Computed values

With r2SCAN+rVV10, we obtain for a Ta$_2$Se$_3$(10$\bar{1}$) [P2$_1$/m]/V$_3$Sn(110) [Pm$\bar{3}$n] junction a work of interfacial separation of 2.72 J m-2, a shortest interatomic distance across the interface of 2.36 Å and a ΔΦ (Ta$_2$Se$_3$ relative to V$_3$Sn) of 0.75 eV.
Calculations on TiS on AlN(000-1) with r2SCAN with HSE06 band edges (remark: this method failed its lab check) yield a barrier height Φ$_{Bn}$ of 0.55 eV and a barrier height Φ$_{Bp}$ of 5.06 eV.
Calculations on a vertical ZrSeS/PtTeSe heterostructure of monolayers with r2SCAN+rVV10 yield an interlayer adhesion energy of 14.15 meV/Å^2, an interface spacing of 3.317 Å and an interface dipole Δ of 0.023 eV.
Calculations on Ge in place of Si at the interface of NiSi(212) on Si(001) (1.69×10¹⁴ per cm²) with r²SCAN (remark: an idealized interface; this method failed its lab check) yield a Δφ$_{Bn}$, doped minus clean interface of -0.01 eV.